First-principles data

hexagonal gallium mononitride, O_N–V_Ga pair, N↑ − N↓ equivalent to 2 μB at q = 0 and 1 μB at q = -1 / HISS (remark: the spin is unsure; such barriers missed their lab check, and real ones can be far lower) / ΔE_b for e⁻ capture (Marcus), initial charge state 0 0.73 eV / Marcus barrier height for hole trapping at the defect with charge -1 0.46 eV
monoclinic hafnium(IV) oxide, N_O–N_O pair, on O bonded to 3 Hf at 2.08 Å on average and O bonded to 3 Hf at 2.08 Å on average, magnetization 0 μB per cell at charge 0 and 1 μB per cell at charge -1, not the lowest-energy form at charge -1 / r²SCAN (remark: it has rearranged away from the named sites; one charge is never the lowest (negative U); the host also self-traps holes; from an extrapolated curve; such barriers missed their lab check, and real ones can be far lower) / Marcus barrier height for hole trapping at the defect with charge -1 2.19 eV